Calculated properties

the Ca₃Ga₄Ge₂ (201) surface (space group #12) (terminated by half a plane of Ca over Ga) was studied in r²SCAN, where its vacuum work function equals 3.12 eV.
A pair of Ag_Zn and Zn_Ag antisite defects in wurtzite-stannite Ag₂ZnGeS₄ (charge: 0) was studied in r²SCAN, where its close anti-site pair energy equals 0.44 eV.
the LiNbO3-type MnSnO₃ (112̄3) surface (terminated by Sn over O and, on the other side, terminated by Mn over O) was studied in r2SCAN+U, where its mean surface excess energy per unit area equals 1.18 J/m² and its mean direction-averaged surface stress (tensile positive) equals 2.1 N/m.
Within r²SCAN, a self-trapped hole in stannite Cu2CdGeSe4 (space group I-42m) (remark: no self-trapped carrier was found) is found to have an E_trap of 0.00 eV.